Relaxed structures from a DFT study of randomly placed Pd atoms on Al sites in Al (Fm-3m); 2.9 per 100 lattice sites

They can include metastable forms, forms that only their symmetry keeps from distorting, and reference structures, such as a clean host or a free molecule. Many lattices were held, and may come from another functional. Learned potentials proposed many of the starting structures, and made any amorphous part.

A periodic cell (202 Al and 6 Pd atoms), relaxed in PBEsol with the lattice free:
208
Lattice="4.0073 -10.0218 10.0594 3.9795 -7.9825 -12.0252 13.982 6.0031 0.0072" pbc="T T T"
Al 6.089 -8.039 -10.06
Al 7.979 -5.982 -10.048
Al 11.927 -6.01 -10.018
Al 9.974 -4.002 -10.037
Al 13.986 -4.03 -10.028
Al 17.965 -4.004 -10.026
Al 15.976 -1.984 -10.02
Al 5.992 -9.989 -8.034
Al 9.958 -9.983 -8.025
Al 3.999 -8.007 -8.03
Al 7.983 -8.023 -8.007
Al 11.965 -7.989 -8.031
Al 6.01 -6.022 -8.037
Al 9.951 -6.013 -8.038
Al 13.996 -5.986 -8.033
Al 17.967 -5.975 -8.045
Al 7.98 -3.984 -8.005
Al 11.987 -4 -8.021
Al 15.978 -4.018 -8.041
Al 13.992 -2.004 -8.006
Al 15.975 0.006 -8.022
Al 5.994 -11.987 -6.016
Al 9.969 -11.987 -6.004
Al 7.979 -9.991 -5.971
Al 11.984 -9.992 -6.002
Al 5.979 -7.993 -6.008
Al 9.975 -7.998 -6.013
Al 13.978 -7.984 -6.019
Al 17.968 -7.986 -6.009
Al 3.972 -6.003 -5.992
Al 7.978 -5.977 -5.995
Al 11.975 -5.988 -6.01
Al 15.971 -5.992 -5.988
Al 1.998 -4.013 -5.975
Al 5.957 -3.996 -5.993
Al 9.984 -3.984 -6.001
Al 13.991 -3.981 -6.008
Al 17.95 -3.99 -6.007
Al 7.981 -1.989 -6
Al 11.991 -1.977 -5.989
Al 15.98 -1.963 -5.983
Al 14.003 0.013 -5.973
Al 9.993 -14.01 -3.969
Al 7.978 -12.004 -3.99
Al 11.981 -12 -3.986
Al 15.981 -11.993 -3.98
Al 5.982 -9.991 -3.99
Al 9.984 -9.999 -3.981
Al 13.976 -10 -3.989
Al 17.973 -10.01 -3.978
Al 3.961 -7.972 -4.003
Al 7.985 -7.984 -3.991
Al 11.979 -7.989 -3.988
Al 15.975 -8 -3.989
Al 19.971 -8.008 -3.986
Al 5.991 -5.977 -3.985
Al 9.985 -5.981 -3.995
Al 13.971 -5.985 -3.993
Al 17.975 -6.003 -3.987
Al 3.96 -4.02 -3.996
Al 7.961 -3.975 -3.984
Al 11.976 -3.973 -3.988
Al 15.977 -4.003 -3.994
Al 5.962 -1.989 -3.978
Al 9.958 -1.97 -3.973
Al 14.001 -1.957 -3.993
Al 11.946 0.013 -3.984
Pd 15.97 0.02 -3.993
Al 14.027 1.99 -3.981
Al 7.952 0.023 -3.939
Pd 3.969 -2.092 -2.11
Al 10.007 -16.032 -1.97
Al 7.986 -14.01 -1.975
Al 12 -13.981 -1.977
Al 15.989 -14.04 -1.986
Al 5.99 -12.003 -1.977
Al 9.983 -12 -1.973
Al 13.997 -12.014 -1.984
Al 17.98 -12.044 -1.961
Al 7.982 -10.003 -1.975
Al 11.987 -9.996 -1.97
Al 15.984 -10.011 -1.973
Al 19.987 -10.019 -1.964
Al 5.977 -7.988 -1.992
Al 9.986 -7.989 -1.982
Al 13.98 -8 -1.977
Al 17.977 -8.011 -1.973
Al 3.954 -6.023 -2.029
Al 7.977 -5.983 -1.982
Al 11.978 -5.985 -1.974
Al 15.977 -5.997 -1.981
Al 2.026 -3.991 -1.995
Al 5.931 -3.971 -1.987
Al 9.968 -3.98 -1.982
Al 13.984 -3.974 -1.989
Al 17.963 -3.989 -1.989
Al 7.956 -1.994 -1.964
Al 11.991 -1.967 -1.987
Al 15.972 -1.971 -2.007
Al 5.901 -0.031 -1.965
Al 9.963 0.044 -1.972
Al 14.008 0.019 -1.998
Al 12.017 1.992 -2.008
Al 14.004 3.986 -1.966
Al 8.026 -16.043 0.024
Al 9.999 -14.015 0.029
Al 7.991 -12.012 0.035
Al 11.995 -12.004 0.038
Al 15.987 -12.02 0.039
Al 5.99 -10 0.028
Al 9.988 -9.996 0.035
Al 13.986 -10.006 0.04
Al 17.977 -10.016 0.042
Al 3.984 -7.994 0.001
Al 7.984 -7.999 0.024
Al 11.982 -7.992 0.034
Al 15.984 -8 0.041
Al 19.981 -8.015 0.047
Al 5.972 -5.977 0.014
Al 9.975 -5.985 0.033
Al 13.976 -5.99 0.033
Al 17.974 -6.008 0.037
Al 3.988 -4.011 -0.014
Al 7.926 -3.955 0.014
Al 11.985 -3.979 0.025
Al 15.972 -3.992 0.025
Al 2.191 -1.951 0.007
Al 9.981 -1.957 0.015
Al 13.98 -1.968 0.022
Al 5.794 -1.94 -0.01
Al 0.037 -0.055 0.014
Al 7.965 0.022 -0.023
Al 15.982 0.034 0.043
Pd 4.026 0.15 -0.01
Al 11.984 0.059 0.041
Al 5.999 1.984 -0.031
Al 9.984 1.997 0.007
Al 14.02 2.027 0.037
Al 11.988 3.94 0.034
Al 7.99 -14.04 2.044
Al 5.994 -12.022 2.038
Al 9.985 -12.015 2.044
Al 7.994 -10.01 2.038
Al 11.985 -10.002 2.048
Al 5.997 -8.009 2.031
Al 9.982 -7.994 2.042
Al 3.993 -6.026 2.023
Al 7.98 -5.992 2.028
Al 11.984 -5.996 2.041
Al 15.984 -6.003 2.047
Al 2.06 -3.951 1.986
Al 5.948 -3.952 1.997
Al 9.975 -3.997 2.028
Al 13.983 -3.999 2.038
Al 17.978 -4.001 2.044
Al 7.963 -1.973 1.987
Al 11.986 -2.006 2.024
Al 15.981 -1.998 2.035
Al 5.908 -0.041 1.951
Al 10.002 0.043 1.999
Al 13.965 0.035 2.019
Pd 11.985 1.997 2.041
Al 13.987 -12.012 2.056
Al 15.984 -10.019 2.055
Al 13.985 -8 2.051
Al 17.983 -8.026 2.061
Pd 4.006 -2.048 2.109
Al 7.985 -12.03 4.028
Al 4.003 -8.015 4.047
Al 7.999 -8.007 4.043
Al 11.977 -8.015 4.047
Al 5.987 -5.986 4.025
Al 3.996 -3.99 4.012
Al 7.975 -3.992 4.013
Al 11.993 -4.002 4.038
Al 9.992 -1.988 4.007
Al 13.982 -1.998 4.033
Al 11.988 0.023 3.991
Al 15.979 0.021 4.011
Al 6.004 -10.021 4.051
Al 9.989 -10.009 4.072
Al 13.969 -10.003 4.084
Al 15.997 -8.023 4.072
Al 9.999 -6.011 4.061
Al 13.978 -6.014 4.063
Al 17.985 -6.027 4.063
Al 15.987 -4.01 4.056
Al 4.006 -6.034 6.049
Al 8.01 -6.01 6.041
Al 10.003 -4.025 6.04
Al 11.99 -2.012 6.032
Al 15.986 -2.014 6.042
Al 6.024 -12.002 6.075
Al 8.008 -10.037 6.052
Al 6.028 -8.04 6.068
Al 9.994 -8.038 6.113
Al 13.955 -8.017 6.097
Al 11.982 -6.046 6.087
Al 15.987 -6.033 6.076
Al 13.985 -4.035 6.058
Al 18.01 -4.033 6.079
Al 6.103 -10.074 8.097
Al 4.033 -8.056 8.065
Al 7.987 -8.015 8.071
Pd 11.956 -8.043 8.065
Al 10.016 -6.052 8.057
Al 13.975 -6.062 8.076
Al 16.005 -4.036 8.072

A periodic cell (202 Al and 6 Pd atoms), relaxed in PBEsol with the lattice free:
208
Lattice="4.0402 -7.9968 -11.9978 -12.0164 4.0372 -7.9896 8.0082 12.0171 -4.038" pbc="T T T"
Al -1.934 4.032 -22.03
Al 0.046 6.035 -22.035
Al -5.964 -1.959 -20
Al -3.96 0.04 -20.009
Al -1.937 2.034 -20.028
Al -3.965 4.049 -20.009
Al 0.061 4.015 -20.05
Al -1.961 6.041 -20.02
Al 2.038 6.041 -20.032
Al 0.034 8.056 -20.021
Al -5.955 -3.973 -18.003
Al -7.976 -1.964 -17.987
Al -3.958 -1.986 -18.01
Al -5.971 0.043 -17.997
Al -1.965 0.026 -18.004
Al 2.026 0.022 -17.981
Al -3.964 2.046 -18.008
Al 0.036 2.031 -18.022
Al 4.026 2.02 -18.037
Al -1.954 4.049 -18.01
Al 2.037 4.039 -18.023
Al 6.023 4.029 -18.035
Al -3.979 6.048 -18.002
Al 4.023 6.047 -18.014
Al 0.043 6.054 -18.012
Al -1.975 8.049 -18.022
Al 2.04 8.06 -18.035
Al 0.048 10.053 -18.003
Al -3.958 -3.991 -16.012
Al 0.023 -3.997 -16.021
Al -5.962 -1.959 -15.981
Al -1.982 -1.968 -15.985
Al 2.032 -2.007 -16.017
Al -7.984 0.041 -15.986
Al -3.974 0.037 -16.011
Al 0.025 0.029 -15.999
Al 4.033 0.019 -16.012
Al -5.973 2.037 -15.986
Al -1.979 2.035 -15.991
Al 2.028 2.037 -16.009
Al 6.033 2.022 -16.027
Al -3.981 4.05 -16
Al 4.021 4.048 -16.016
Al 8.036 4.027 -16.034
Al 0.03 4.057 -15.998
Al 6.013 6.045 -16.019
Al -5.985 6.054 -15.995
Al -1.96 6.057 -16
Al 2.014 6.068 -15.991
Al 3.983 8.032 -15.99
Al -3.98 8.061 -16.001
Al 0.044 8.058 -15.987
Al -1.967 10.048 -16.04
Al 2.038 10.052 -16.001
Al 0.024 -5.988 -14.001
Al -1.989 -3.96 -13.983
Al 2.033 -3.994 -14.022
Al -3.992 -1.953 -13.95
Al 0.011 -1.976 -13.996
Al 4.033 -1.987 -14.014
Al -9.986 0.042 -13.982
Al -5.961 0.035 -13.964
Al -2.018 0.022 -13.965
Al 2.021 0.02 -14.005
Al 6.042 0.015 -14.015
Al -7.971 2.034 -13.98
Al -3.979 2.012 -13.971
Al 0.001 2.027 -13.997
Al 4.023 2.028 -14.014
Al 8.043 2.014 -14.021
Al -5.97 4.032 -13.983
Al -1.987 4.032 -13.993
Al 2.005 4.032 -14.005
Al 6.028 4.028 -14.021
Al 10.045 4.016 -14.033
Al 8.027 6.028 -14.022
Al -3.96 6.069 -13.98
Al 0.024 6.108 -13.988
Al 3.982 6.062 -14.019
Al -5.972 8.054 -13.993
Al -1.996 8.082 -14.009
Pd 1.993 8.066 -14.029
Al 6.02 8.052 -14.038
Al -3.968 10.047 -13.998
Al 0.032 10.029 -14.006
Al -1.97 12.039 -14.005
Al 3.989 8.039 -12.059
Al 2.002 9.981 -12.067
Pd -1.99 10.087 -12.109
Al 2.024 -5.985 -12.001
Al 0.017 -3.978 -11.996
Al 4.037 -3.993 -12.01
Al -2.039 -1.953 -11.977
Al 2.022 -1.987 -12
Al 6.045 -1.994 -12.017
Pd -4.01 0.017 -11.97
Al 0.021 0.02 -12.001
Al 4.024 0.013 -12.012
Al -5.959 1.997 -11.999
Al -2.022 2 -11.997
Al 2.013 2.026 -12.008
Al 6.026 2.019 -12.012
Al -10 2.06 -12.004
Al -7.986 4.037 -11.985
Al 8.035 4.017 -12.017
Al -3.988 4.054 -11.976
Al 0.01 4.062 -12.004
Al 4.003 4.051 -12.024
Al -1.981 6.045 -11.98
Al 6.007 6.042 -12.032
Al 10.035 6.024 -12.03
Al -5.969 6.054 -11.992
Al 1.982 6.093 -12.037
Al 8.018 8.039 -12.034
Al -3.896 8.075 -11.97
Al -0.078 8.077 -11.995
Al -5.987 10.036 -12.007
Al -3.967 12.022 -12.026
Al 0.019 12.016 -12.039
Al -1.998 14.072 -12.041
Al -7.996 0.022 -11.948
Al -3.884 10.006 -10.062
Al -0.089 9.998 -10.085
Al 3.983 10.039 -10.059
Al -1.975 12.042 -10.082
Al 1.977 12.034 -10.074
Al 0.031 14.027 -10.081
Al 2.029 -3.986 -9.994
Al -4.022 -1.956 -9.995
Al 0 -1.971 -10.005
Al 4.028 -1.988 -10.002
Al -5.983 0.047 -9.973
Al -2.033 0.033 -9.998
Al 2.007 0.026 -9.988
Al 6.029 0.005 -10.011
Al -7.958 2.013 -9.962
Al -4.014 2.003 -9.996
Al -0.009 2.008 -10.027
Al 4.016 2.018 -10.01
Al -9.994 4.039 -10.01
Al -5.986 3.986 -9.981
Al -2.002 3.977 -9.988
Al 2 4.017 -9.993
Al 6.015 4.025 -10.021
Al -7.986 6.023 -9.993
Al -3.969 6.036 -10.002
Al 3.992 6.036 -10.034
Al 8.027 6.022 -10.03
Al -0.011 6.06 -10.027
Al 1.99 8.046 -10.018
Al 6.012 8.036 -10.031
Al -5.985 8.052 -10.025
Al -8.004 10.042 -10.016
Pd -2.013 7.955 -9.94
Al -0.013 12.019 -8.074
Al 4.004 12.039 -8.065
Al -2.007 -1.961 -8.006
Al 2.013 -1.975 -7.99
Al -4.026 0.04 -7.984
Al 0.01 0.04 -7.969
Al 4.014 0.013 -7.994
Pd -5.973 2.013 -8.013
Al -1.966 2.004 -7.979
Al 1.983 2.019 -7.982
Al -7.968 4.001 -8.008
Al -4 3.997 -8.009
Al -0.01 4.001 -7.991
Al 4.007 4.01 -7.998
Al -1.989 6.017 -8.018
Al 1.983 6.02 -8.021
Al 6.011 6.019 -8.035
Al -5.978 6.053 -8.028
Al -3.972 8.035 -8.038
Al -0.031 8.03 -8.046
Al 4.001 8.027 -8.033
Al 8.029 8.007 -8.019
Al -1.996 10.005 -8.03
Al 1.973 10.021 -8.048
Al 6.015 10.036 -8.045
Al 1.989 14.018 -8.028
Al 4.001 10.027 -6.051
Al 6.011 12.029 -6.058
Al 0.011 -2.004 -5.992
Al -1.992 0.041 -6.01
Al 1.992 0.034 -6.006
Al -4.053 2.009 -6.031
Pd 0.001 2.006 -6.004
Al 4.035 2.004 -6.009
Al -6 4 -6.043
Al -1.991 3.972 -6.011
Al 1.976 3.992 -6.019
Al -4.004 6.01 -6.032
Al -0.01 6.039 -6.03
Al 4.014 6.012 -6.022
Al 2.003 8.016 -6.021
Al 6.027 8.005 -6.022
Al 8.03 10 -6.035
Al 0.004 0.037 -4.035
Al -1.984 2.012 -4.033
Al 1.994 2.003 -4.036
Al -0.001 3.982 -4.044
Al 4.006 3.996 -4.024
Al 1.996 5.995 -4.027
Al 4.006 8.013 -4.028
Al 6.001 10.017 -4.041
Al -0.003 2.003 -1.999
Al 2.002 3.995 -2.034
Al 0.003 -0.002 -0.01

A periodic cell (202 Al and 6 Pd atoms), relaxed in PBEsol with the lattice free:
208
Lattice="0.0023 8.0053 11.9982 0.0031 -12.0193 8.0063 16.0048 -0.0014 0.004" pbc="T T T"
Al 0.028 -0.026 0.03
Al 3.986 -0.017 0.013
Al 12.018 -0.01 0.009
Pd 4.059 -2.016 1.941
Al 8.025 -2.014 1.992
Al 12.027 -2.011 2.023
Al 2.027 -0.119 2.048
Al 5.972 -0.025 1.996
Al 10.014 -0.004 2.005
Al 14.025 -0.04 2.036
Al 15.984 -2.005 2.059
Al 1.993 -5.987 3.992
Al 5.98 -5.984 4.004
Al 7.992 -4.005 3.995
Al 12.034 -4.007 3.996
Al 16.002 -3.981 3.998
Al 3.958 -3.908 3.97
Al 6.002 -2.008 3.972
Al 9.986 -2.01 4.006
Pd 13.963 -2.017 4.015
Al 3.958 -0.1 3.964
Al 0.006 -0.043 3.998
Al 7.991 -0.007 3.996
Al 12.028 -0.022 4.008
Al 2.01 1.968 3.982
Al 5.976 1.975 3.983
Al 10.003 1.998 4.005
Al 14.014 2.015 4.003
Pd 1.949 -2.001 4.076
Al 1.993 -8.029 5.985
Al 5.991 -8.011 6.005
Al 10.009 -8.005 6.014
Al 14.021 -8.026 6.025
Al 0.005 -6.002 5.966
Al 3.981 -5.993 5.985
Al 7.992 -6.001 6.014
Al 12.03 -6.013 6
Al 1.988 -3.979 5.97
Al 5.974 -3.987 5.988
Al 10.017 -4.014 5.995
Al 14.027 -3.983 5.971
Al 3.97 -2.007 6.013
Al 7.997 -2.001 6.012
Al 12.027 -2.002 5.985
Al 16.001 -2.009 5.971
Al 1.994 -0.034 5.975
Al 5.981 -0.024 5.982
Al 10.016 -0.005 6
Al 14.02 -0.038 5.97
Al 0.016 1.983 5.968
Al 3.979 1.981 5.974
Al 7.995 1.985 6.005
Al 12.021 1.982 6.005
Al 10.004 3.996 6.007
Al 2.008 -10.051 8.038
Al 5.982 -10.023 8.015
Al 10.014 -10.018 8.004
Al 14.028 -10.022 8.014
Al 0.021 -8.022 7.999
Al 3.992 -8.014 7.996
Al 8.002 -8.013 8.002
Al 12.007 -8.017 8.006
Al 1.997 -6.01 7.972
Al 5.987 -6.016 7.992
Al 10.01 -6.016 7.999
Al 14.026 -6.015 7.995
Al 0.016 -3.999 7.988
Al 3.989 -4.014 8.004
Al 7.996 -4.016 8.004
Al 12.013 -4.003 7.994
Al 1.995 -2.006 8.036
Al 5.995 -2.005 8.012
Al 10.007 -2.002 8.005
Al 14.011 -2.01 8.03
Al 3.993 -0.006 7.996
Al 8.006 0.004 7.999
Al 12.016 -0.01 7.989
Al 16.001 -0.02 7.983
Al 1.991 2.005 8.001
Al 5.997 1.996 7.993
Al 10.012 1.994 8.002
Al 14.019 1.995 7.992
Al 0.011 4.011 7.993
Al 3.995 4.011 7.987
Al 8 3.998 8.006
Al 12.009 3.996 8.012
Al 0.025 -10.046 10.024
Al 3.987 -10.014 10.016
Al 7.999 -10.016 9.988
Al 12.022 -10.028 9.998
Al 2.006 -8.008 10.013
Al 5.987 -8.013 10.004
Al 10.003 -8.023 9.996
Al 14.028 -8.013 10.001
Al 0.024 -6.018 10.022
Al 3.982 -6.021 10.022
Al 8.002 -6.023 9.999
Al 12.007 -6.019 10
Al 1.994 -4.031 10.026
Al 5.985 -4.025 10.01
Al 10.01 -4.01 10.008
Al 14.027 -4.025 10.017
Al 3.992 -2.021 10.014
Al 8.002 -2.012 10
Al 12.02 -1.996 10.017
Al 16.004 -2.01 10.031
Al 1.993 0.003 10.012
Al 6.006 -0.006 9.998
Al 10.01 -0.005 10
Al 14.01 -0.002 9.989
Al 4.009 2.003 10.003
Al 8 2.009 10.01
Al 12.012 1.988 10.019
Al 16.004 1.999 10.03
Al 2.008 4.003 10.017
Al 5.993 4.011 10.012
Al 10.011 3.992 10.009
Al 14.012 3.993 10.009
Al 0.022 6.014 9.997
Al 3.993 6.016 9.964
Al 8.002 6.002 9.997
Al 12.009 5.999 10.004
Al 0.033 -8.002 11.999
Al 3.978 -8.006 12
Al 7.999 -8.028 11.999
Al 12.01 -8.024 11.998
Pd 2.002 -6.039 11.983
Al 6.01 -6.009 12.007
Al 10.005 -6.008 12.003
Al 14.004 -6.01 12.01
Al 0.034 -4.017 12.015
Al 3.96 -4.027 12.01
Al 8.003 -4.012 12.008
Al 12.024 -4.004 12.018
Al 1.987 -1.981 11.992
Al 5.991 -2.01 12.005
Al 10.019 -2.002 12.005
Al 14.025 -1.99 12.033
Al 3.991 -0.008 12.011
Al 8.003 0.003 11.993
Al 12.042 0 12.03
Al 15.993 -0.009 12.05
Al 1.991 2.018 12.043
Al 5.99 2.014 12.019
Al 10.026 1.997 12.009
Al 14.022 1.978 12.046
Al 3.997 4.02 12.022
Al 7.995 4.003 12.005
Al 12.026 3.991 12.027
Al 2.03 6.001 11.998
Al 5.984 6 12.005
Al 10.009 5.992 11.995
Al 14.021 6.004 11.985
Al 7.989 7.996 12.003
Al 0.013 4.021 12.051
Al 2.003 -8.005 13.979
Al 5.985 -8.02 13.996
Al 14.031 -8.01 14.003
Al 0.046 -6.003 13.986
Al 3.962 -6.002 13.988
Al 8.003 -6.008 14.005
Al 12.018 -6.009 14.006
Al 2.001 -4.008 14.004
Al 5.972 -4.014 14.01
Al 10.009 -4.008 14.007
Al 14.044 -4.028 14.007
Al 0.018 -1.996 14.017
Al 3.964 -2.018 14.02
Al 8.004 -2.015 14.005
Al 12.039 -1.991 14.01
Al 2.014 -0.02 14.03
Al 5.988 -0.005 14.015
Al 9.994 -0.001 14.002
Pd 14.042 -0.015 14.02
Al 3.982 2 14.022
Al 8.007 2.004 13.993
Al 12.046 1.989 14.013
Al 16.001 1.997 14.038
Al 5.988 4.026 13.998
Al 10.023 3.999 14.002
Al 14.021 4.041 14.041
Al 2.023 4.114 14.051
Al 2.004 -6.028 16.02
Al 5.994 -6.011 15.999
Al 10.006 -6.012 16.015
Al 14.028 -6.01 16.014
Al 0.038 -3.977 15.989
Al 3.961 -3.992 15.993
Al 8.001 -4.002 16.009
Al 12.03 -3.991 15.999
Pd 1.976 -1.975 15.983
Al 6.015 -2.013 16.005
Al 10.018 -1.998 16.002
Al 14.005 -1.979 15.976
Al 0.005 -0.021 15.988
Al 3.977 -0.022 16.012
Al 8.003 0.003 16.018
Al 12.034 -0.003 15.993
Al 14.016 1.949 15.988
Al 10.024 1.987 16.003
Al 2.005 -3.99 17.991
Al 5.98 -4.01 18.008
Al 10.014 -3.999 18.003
Al 14.037 -3.99 18.002
Al 0.025 -2.005 17.971
Al 3.979 -2.006 17.976
Al 7.997 -2.011 18.013
Al 12.022 -1.993 17.997
